We ran ωB97X-D3(BJ) on gas-phase ligand exchange between MoH(O)2F and SiH4 to form MoH2(O)2 and SiH3F and found that its Mo-H distance (new bond in the first product) is 1.72 Å, its Mo-H Mayer bond order (new bond in the first product) is 0.94, its Hirshfeld charge on the Mo in the first product is 0.86 e, its Si-F distance (new bond in the second product) is 1.61 Å, its Si-F Mayer bond order (new bond in the second product) is 1.06 and its Hirshfeld charge on the Si in the second product is 0.43 e.